Simulation summary

r2SCAN gives TiVSnC (P63mc) a ρ_calc of 6.72 g/cm^3, an energy relative to competing phases of 32 meV/atom, an atomization energy per atom of 5.64 eV/atom and a DOS at the Fermi level of 0.55 per eV per atom.

r2SCAN+rVV10 gives SbSiSe (P1̄) a ρ_calc of 4.48 g/cm^3, an energy relative to competing phases of 111 meV/atom and an atomization energy per atom of 3.58 eV/atom.

r2SCAN+U predicts that Ca₃Mg₂Fe(CO₃)₆ (P1̄) has a ρ_calc of 3.01 g/cm^3 and an energy relative to competing phases of 0 meV/atom.

rev-vdW-DF2 gives Ge₂Sb₂Se₅ (P3̄m1) a ρ_calc of 5.76 g/cm^3 and an energy relative to competing phases of 3 meV/atom.

r2SCAN gives Al₂CO (R3̄m) a ρ_calc of 3.44 g/cm^3, an energy relative to competing phases of 85 meV/atom and an atomization energy per atom of 5.83 eV/atom. Measurements on Al2CO (wurtzite type, P63mc) find a density of 3.09 g/cm³ (X-ray density, x-ray diffraction).

r2SCAN predicts that InZr₄S₈ (R3̄m) has a ρ_calc of 3.53 g/cm^3, an energy relative to competing phases of 3 meV/atom, an atomization energy per atom of 5.41 eV/atom and a DOS at the Fermi level of 0.36 per eV per atom.

r2SCAN+rVV10 gives CaAg₆Ge₂ (P4/mmm) a ρ_calc of 8.20 g/cm^3, an energy relative to competing phases of 37 meV/atom, an atomization energy per atom of 3.41 eV/atom and a DOS at the Fermi level of 0.31 per eV per atom.

r2SCAN gives HfRu₆P₄ (P6̄m2) a ρ_calc of 10.09 g/cm^3, an energy relative to competing phases of 8 meV/atom, an atomization energy per atom of 6.00 eV/atom and a DOS at the Fermi level of 0.37 per eV per atom.

r2SCAN predicts that ZrPdSi (Pnma) has a ρ_calc of 7.61 g/cm^3, an energy relative to competing phases of -110 meV/atom, an atomization energy per atom of 5.86 eV/atom and a DOS at the Fermi level of 0.07 per eV per atom.

r2SCAN predicts that DyPaO₄ (P4/mmm) has a ρ_calc of 9.88 g/cm^3 and an energy relative to competing phases of -166 meV/atom.

r2SCAN+rVV10 predicts that Li₂PtIn (F4̄3m) has a ρ_calc of 8.58 g/cm^3, an energy relative to competing phases of -47 meV/atom, an atomization energy per atom of 3.59 eV/atom and a DOS at the Fermi level of 0.34 per eV per atom.

r2SCAN predicts that BeO (P42/mnm) has a ρ_calc of 2.91 g/cm^3, an energy relative to competing phases of 15 meV/atom and an atomization energy per atom of 6.26 eV/atom. When it is measured, the density is 2.69 g/cm³ (rutile, high-temperature form, above about 2050 C). When BeO (P63mc) is measured, the cohesive energy is 1183.1 kJ/mol (298 K, standard enthalpy of atomisation).

r2SCAN gives La₂NiZn (Amm2) a ρ_calc of 6.53 g/cm^3, an energy relative to competing phases of 42 meV/atom, an atomization energy per atom of 3.76 eV/atom and a DOS at the Fermi level of 0.88 per eV per atom.

r2SCAN+rVV10 gives stannite-type CuZn₂GaSe₄ a ρ_calc of 5.48 g/cm^3, an energy relative to competing phases of 4 meV/atom and an atomization energy per atom of 3.36 eV/atom.

r2SCAN+rVV10 gives FeB-type HfSi a ρ_calc of 10.21 g/cm^3, an energy relative to competing phases of -85 meV/atom, an atomization energy per atom of 6.63 eV/atom and a DOS at the Fermi level of 0.19 per eV per atom. Experiment gives it a density of 10.27 g/cm³ (FeB type).

r2SCAN predicts that ScNiCu₂ (R3̄m) has a ρ_calc of 7.00 g/cm^3, an energy relative to competing phases of 60 meV/atom, an atomization energy per atom of 4.37 eV/atom and a DOS at the Fermi level of 0.62 per eV per atom.

r2SCAN predicts that V₆O₁₃ (C2/m) has a ρ_calc of 3.95 g/cm^3, an energy relative to competing phases of -11 meV/atom, an atomization energy per atom of 6.01 eV/atom and a DOS at the Fermi level of 0.23 per eV per atom. Experiment gives it a density of 3.91 g/cm³.

LDA predicts that D023-ZrGa₃ has a ρ_calc of 7.68 g/cm^3, an energy relative to competing phases of -69 meV/atom and a DOS at the Fermi level of 0.22 per eV per atom.

r2SCAN+rVV10 gives Hg₂SnGeAs₄ (I4̄) a ρ_calc of 6.98 g/cm^3, an energy relative to competing phases of 35 meV/atom, an atomization energy per atom of 2.66 eV/atom and a DOS at the Fermi level of 0.00 per eV per atom.

r2SCAN gives ZnIn (Cmcm) a ρ_calc of 7.20 g/cm^3, an energy relative to competing phases of 49 meV/atom, an atomization energy per atom of 1.90 eV/atom and a DOS at the Fermi level of 0.31 per eV per atom.

r2SCAN+U+rVV10 predicts that LiAlTiO₄ (P4₃22) has a ρ_calc of 3.56 g/cm^3 and an energy relative to competing phases of 35 meV/atom.

r2SCAN gives Ti3MnB4 (Pmmm) a ρ_calc of 5.16 g/cm^3, an energy relative to competing phases of 17 meV/atom, an atomization energy per atom of 6.12 eV/atom and a DOS at the Fermi level of 0.25 per eV per atom.

r2SCAN gives Sc₅Ga₂Bi (I4/mcm) a ρ_calc of 5.41 g/cm^3, an energy relative to competing phases of 2 meV/atom, an atomization energy per atom of 4.16 eV/atom and a DOS at the Fermi level of 0.85 per eV per atom.

r2SCAN predicts that cubic PbHfO3 (Pm-3m) has a ρ_calc of 10.21 g/cm^3, an energy relative to competing phases of 61 meV/atom and an atomization energy per atom of 6.26 eV/atom.

r2SCAN predicts that KAgO (I4/mmm) has a ρ_calc of 4.11 g/cm^3, an energy relative to competing phases of -59 meV/atom and an atomization energy per atom of 3.07 eV/atom. As measured, KAgO (tetragonal, I-4) has a density of 4.04 g/cm³ (X-ray density).

r2SCAN+U gives Ni₁₁NbO₈(BO₃)₄ (Pm) a ρ_calc of 5.35 g/cm^3, an energy relative to competing phases of 70 meV/atom and a DOS at the Fermi level of 0.10 per eV per atom.

r2SCAN gives BaRhBi (C2/m) a ρ_calc of 8.19 g/cm^3, an energy relative to competing phases of 43 meV/atom, an atomization energy per atom of 3.94 eV/atom and a DOS at the Fermi level of 0.39 per eV per atom.

r2SCAN predicts that V₂Cr₂C₃ (C2/m) has a ρ_calc of 5.84 g/cm^3, an energy relative to competing phases of 37 meV/atom, an atomization energy per atom of 5.91 eV/atom and a DOS at the Fermi level of 0.64 per eV per atom.

r2SCAN gives Cr3Te4 (C2/m) a ρ_calc of 6.31 g/cm^3, an energy relative to competing phases of -14 meV/atom, an atomization energy per atom of 3.25 eV/atom and a DOS at the Fermi level of 0.32 per eV per atom.

r2SCAN gives Zr₃ON (C2/m) a ρ_calc of 6.99 g/cm^3, an energy relative to competing phases of 91 meV/atom, an atomization energy per atom of 6.84 eV/atom and a DOS at the Fermi level of 0.47 per eV per atom.

r2SCAN+U+rVV10 predicts that ZnMnCl₄ (P2₁/c) has a ρ_calc of 3.12 g/cm^3 and an energy relative to competing phases of 27 meV/atom.

r2SCAN+rVV10 gives Ca₅CrN₅ (C2/m) a ρ_calc of 2.73 g/cm^3, an energy relative to competing phases of 27 meV/atom and an atomization energy per atom of 4.65 eV/atom.